When a Ga atom (bonded to 4 O; 3.60 Å from the defect) at interstitial H (charge +1; as a hydroxyl; nearest metals In at 2.6 Å, Zn at 2.7 Å, In at 2.7 Å, Ga at 2.7 Å and In at 3.0 Å) in a-InGaZnO (In:Ga:Zn = 2:1:2) is calculated with HSE06 on r2SCAN geometries (remark: such values missed their lab check; a learned potential made the glass), the C_Q(⁷¹Ga) is 26.8 MHz.

When the Ni_Al defect in hexagonal Al1 C1 Ti2 (space group P6_3/mmc) is calculated with r2SCAN meta-GGA, the Bader charge on Ni is -1.27 e, the atomic magnetic moment of nickel is 0 μ_B, the relaxation volume is -4.1 Å³, the d_min(Ni-Ti) is 2.85 angstrom and the d_min(Ni-Al) is 2.95 angstrom.

We ran PBEsol on rescaled r2SCAN geometries on a free-standing 1.95 nm diameter [100] nanowire of Mo (space group Im-3m) (60 atoms per repeat, 300 K, current along the wire) (remark: not checked against measurements) and found that its ballistic conductance Gb is 32.1 G₀, its ballistic conductance per unit area is 0.847 ×10¹⁵ S/m², its area-normalized ballistic conductance relative to bulk is 0.646 and its electrical conductivity normalized to the bulk value for the same constant relaxation time is 0.376.

When the Si-Si bond scission of the C-doped Si model cluster Si(OH)3-SiH2CH3 by HF2⁻ in water (3 additional explicit H₂O, etchant at 1 mol L⁻¹, associative reaction path) is calculated with ωB97M-V/C-PCM//B3LYP-D4 (remark: this method missed its lab check), the reactant-complex free energy at 25 °C, referenced to the free reactants is 8.5 kJ/mol, the Gibbs energy of activation for TS1 measured from the separated reactants (Si-F formation and H transfer, 25 °C) is 59.8 kJ/mol, the ΔG of the adduct intermediate with respect to the separate reactants at 25 °C is 29.5 kJ/mol, the free-energy change at 25 °C on going from the separated reactants to the second transition state (in which Si–Si breaks and H is transferred) is 83.9 kJ/mol and the Gibbs free energy of the product complex relative to the separated reactants at 25 °C is -107.8 kJ/mol.

When InGaZnO4 (R3m) with B on 6.25% of the Ga sites (7.7×10²⁰ cm⁻³) (crystal with Ga and Zn in separate layers, periodic array of neutral dopants, at the undoped r2SCAN lattice, site symmetry m) is calculated with r2SCAN meta-GGA (remark: not checked against measurements), the ⟨dNN⟩ around B is 1.882 angstrom, the smallest first-neighbour distance around boron is 1.478 angstrom, the longest first-neighbour distance around the boron atom is 3.286 angstrom, the off-centre displacement of boron is 0.46 angstrom, the average nearest-neighbor distance of the replaced atom in the undoped crystal is 1.932 angstrom and the mean normal strain (εxx + εyy + εzz)/3 on freeing the cell is -0.296 %.

When a gain peak (mostly the symmetric C-H stretch of CH3 bonded to C) in the infrared difference spectrum (after less before, reacting groups only, field normal to the surface, 20 cm-1 line width) of the step O-H* + Ru(EtCp)(dmpd) → O-Ru(dmpd)* + EtCpH (dmpd = 2,4-dimethylpentadienyl) on low-cristobalite SiO2(101) (single-silanol coverage: 4.9 nm⁻²) (slab model with a cell area of 1.6 nm²) is calculated with r2SCAN+rVV10 (remark: such values missed their lab check in r2SCAN+rVV10; the product may have lower forms), the harmonic frequency ω is 3008 cm⁻¹.

When the (P_C–Sc_Si) defect complex in 4H-SiC (on the quasi-cubic site of C and the quasi-cubic site of Si, net spin 1 μB at charge +1 and 0 μB at charge 0) is calculated with HISS (remark: such values missed their lab check), the vertical emission energy for radiative capture of an electron by the defect in charge state +1 is 2.65 eV, the vertical photoionization energy for electron emission from charge state 0 is 3.61 eV, the photon energy of vertical emission on hole capture at charge 0, if radiative is 0.07 eV and the E_abs for hole photoemission to the valence band from q = +1 (vertical) is 1.03 eV.

When the recoil ejection of Hf from the surface of amorphous HfO2 with 6.7 OH per nm², then modified (OH replaced by Cl: 1.7 per nm²) (kick along the outward normal to the Hf atom, which has 6 Hf-O and 1 Hf-Cl bonds to the surface and lies 3.57 Å below the highest atom, 1.19 nm² cell at 0 K, one trajectory after a recoil of 12.68 eV, the departing fragment being the kicked atoms with any ligands that hung on them, less any that have broken away) is calculated with r2SCAN molecular dynamics (remark: may be off, as the trajectory didn't conserve energy well; a learned potential made the glass), the largest surface-ward force on the departing fragment is 8.44 eV/Å and the elevation gain of the outgoing fragment where the pull-back force peaks is 0.72 angstrom.

We ran r2SCAN meta-GGA on chlorine at the coincidence-lattice interface of copper (111) with the oxygen-terminated (0001) face of α-phase Al2O3 (solute occupying an Cu site 2.8 Å from the interface plane, one per 0.72 nm², surface cells matched 13:4, rotated by 13.9°, Al2O3 strained -4.2% and -4.2%) (remark: not checked against measurements; an idealized interface, with no sites tried inside the Al2O3; the host has moments that may be an artifact) and found that its E_seg relative to a substitutional site in bulk Cu (negative if bound) is -0.50 eV.

We ran optB86b-vdW on r2SCAN geometries on Ag impurity in cubic Mo3 Si1 (space group Pm-3n) (element-rich limits at μi = μi(pure element) or where a vacancy formation energy reaches zero, other compounds neglected) (remark: not checked against measurements) and found that its activation energy for interstitial diffusion at equilibrium under Mo-rich conditions, referenced to the most stable site is 7.50 eV and its activation energy for interstitial diffusion at equilibrium under Si-rich conditions, referenced to the most stable site is 6.27 eV.

We ran r2SCAN meta-GGA on cubic N1 Nb1 (space group Fm-3m) (compressed along the [100] axis, cell otherwise free to relax) (remark: in r2SCAN the structure is unstable, or nearly so, even before it's strained) and found that its lateral strain ε_lat parallel to [010] at 0.8% axial shortening is 0.1 %, its lateral strain ε_lat parallel to [010] at 2% axial shortening is 0.4 %, its lateral strain ε_lat parallel to [010] at 4% axial shortening is 0.8 %, its lateral strain ε_lat parallel to [010] at 6% axial shortening is 1.2 %, its lateral strain ε_lat parallel to [010] at 8% axial shortening is 1.8 % and its lateral strain ε_lat parallel to [010] at 10% axial shortening is 2.4 %.

We ran GGA-PBEsol on rocksalt MgO with 1 Mg replaced by Cd in a supercell of 16 formula units (all stresses zero, Im-3m, pseudo-cubic a ≤ b ≤ c) (remark: the same calculation in r2SCAN+rVV10 missed its lab check) and found that its polar soft-mode frequency ωSM along a is 326 cm⁻¹, its wavenumber of the soft transverse optical phonon polarised along b is 326 cm⁻¹, its frequency of the soft mode polarized along c is 326 cm⁻¹, its soft-mode fraction of the ionic dielectric constant along a is 0.32, its soft-mode fraction of the ionic dielectric constant along b is 0.32 and its soft-mode dielectric strength normalised to the sum over all polar phonons (E ∥ c) is 0.32.